Simulation summary

An O atom (bonded to 2 In and 1 Zn; 2.84 Å from the defect) at an O vacancy holding two H (charge +2; as one H on metal and a hydroxyl; the missing O was bonded to 1 In, 1 Ga and 1 Zn; nearest metals Zn at 1.9 Å, In at 2.1 Å, Ga at 2.7 Å, Zn at 3.4 Å and Zn at 3.4 Å) in low-density amorphous structure of InGaZnO4 at 5.53 grams per cubic centimetre was studied in DFT (r2SCAN) (remark: not checked against measurements; a learned potential made the glass; without the cell's charged background, about 0.2 eV higher per unit of positive charge; with the core hole its sign may differ), where its initial-state O 1s binding-energy shift (relative to its element's mean in the defect-free film) equals -0.47 eV and its initial-state O 1s binding-energy shift (relative to the same atom without the defect) equals 0.12 eV.
An O atom (bonded to 4 In; 3.70 Å from the defect) at interstitial H (charge -1; as a hydroxyl; nearest metals In at 2.4 Å, In at 2.5 Å, In at 2.5 Å, In at 2.6 Å and In at 3.1 Å) in amorphous In-Ga-Zn-O (In:Ga:Zn = 10:1:1) was studied in DFT (r2SCAN) (remark: not checked against measurements; a learned potential made the glass; it may ionize in a larger cell; metals trap two of the electrons, and in HSE06 such forms are almost never as stable as charge +1; includes a lasting rearrangement of the glass; without the cell's charged background, about 0.2 eV higher per unit of positive charge; with the core hole its sign may differ), where its initial-state O 1s binding-energy shift (relative to its element's mean in the defect-free film) equals 0.35 eV and its initial-state O 1s binding-energy shift (relative to the same atom without the defect) equals 0.13 eV.